Ga2AlN3 (space group Imm2) was studied in DFT (r2SCAN), where its energy of formation equals -1.0 eV/atom. CuGaHg2Te4 (space group I-42m) was studied in r²SCAN+rVV10, where its energy of formation equals -0.2 eV/atom. Within DFT (r2SCAN), Ca2AlGe2 (space group Ibam) is found to have an energy of formation of -0.5 eV/atom. Within DFT (r2SCAN), Ag3Cd (space group P4/mmm) is found to have an energy of formation of 0.0 eV/atom. Within DFT (r2SCAN), STl2Zr4 (space group C2/m) is found to have an energy of formation of -0.6 eV/atom. Within hybrid DFT (HSE06), AlOF (space group Pnma) is found to have an energy of formation of -3.4 eV/atom. Within DFT (r2SCAN), BaAl2Si2 (space group P-3m1) is found to have an energy of formation of -0.3 eV/atom. lithium triniobate (space group P21/c) was studied in hybrid DFT (HSE06), where its energy of formation equals -2.7 eV/atom. Y20FeSi11 (space group Amm2) was studied in DFT (r2SCAN), where its energy of formation equals -0.7 eV/atom. Within DFT (r2SCAN), Hf3IrN (space group Cmcm) is found to have an energy of formation of -1.3 eV/atom. O8Si2V3 (space group Pc) was studied in r²SCAN+U, where its energy of formation equals -2.7 eV/atom. Within DFT (r2SCAN), natisite-type lithium titanosilicate is found to have an energy of formation of -2.9 eV/atom. Within DFT (r2SCAN), Hg2As3Br (space group C2/c) is found to have an energy of formation of -0.2 eV/atom. AsCu3Te4 (space group Cm) was studied in r²SCAN+rVV10, where its energy of formation equals 0.1 eV/atom. Within DFT (r2SCAN), CScTa (space group P-3m1) is found to have an energy of formation of -0.6 eV/atom. KCu2VSe4 (space group Ama2) was studied in DFT (r2SCAN), where its energy of formation equals -0.8 eV/atom. rubidium tetraperoxoniobate (space group I-42m) was studied in DFT (r2SCAN), where its energy of formation equals -1.5 eV/atom. Al20Cr2Pr (space group Fd-3m) was studied in DFT (r2SCAN), where its energy of formation equals -0.1 eV/atom. AsIn2S (space group P4/mmm) was studied in DFT (r2SCAN), where its energy of formation equals -0.4 eV/atom. Within DFT (r2SCAN), AgCs2F4 (space group Cmce) is found to have an energy of formation of -2.3 eV/atom. Within r²SCANh, Bi3InTe6 (space group R3m) is found to have an energy of formation of -0.3 eV/atom. Al6BeN12Zr24 (space group Amm2) (non-spin-polarized) was studied in DFT (r2SCAN), where its energy of formation equals -1.2 eV/atom. Bi8NbO32Sb7 (space group P-1) was studied in DFT (r2SCAN), where its energy of formation equals -1.6 eV/atom. Mg3Ir4Sn (space group Im-3m) was studied in DFT (r2SCAN), where its energy of formation equals -0.4 eV/atom. GeLi2PbS4 (space group I-42m) was studied in DFT (r2SCAN), where its energy of formation equals -1.0 eV/atom. Within HSE06+D3, Cu2Se2SnTe2Zn (space group C2) is found to have an energy of formation of -0.4 eV/atom. Within DFT (r2SCAN), C2Sb2Ti3V (space group P3m1) is found to have an energy of formation of -0.7 eV/atom. Within r²SCAN0, Ca7Mg24NiO32 (space group Fmmm) is found to have an energy of formation of -2.9 eV/atom. Within DFT (r2SCAN), Cu2In5Zr4 (space group C2/m) is found to have an energy of formation of -0.3 eV/atom. cadmium oxyorthosilicate (space group P4/nmm) was studied in r²SCAN+rVV10, where its energy of formation equals -1.9 eV/atom. Measurements on K2O9Si3Zr (P63/m) find a formation enthalpy of -4569.9 kJ/mol (wadeite, 298 K, drop-solution calorimetry). Within hybrid DFT (HSE06), K2O9Si3Zr (space group P63/m) is found to have an energy of formation of -2.9 eV/atom. GeO6Ti2 (space group Ibam) was studied in hybrid DFT (HSE06), where its energy of formation equals -2.7 eV/atom.